* Sr2MgPtO6 (space group #148): r2SCAN reflectance dip wavelength 490 nm, dip reflectivity R_dip 5 %
* Cu5Au7Sn (space group Imm2): r2SCAN average atomic basin volume of copper from Bader analysis 11.2 Å^3, average atomic basin volume of gold from Bader analysis 19.2 Å^3, average atomic basin volume of tin from Bader analysis 19.4 Å^3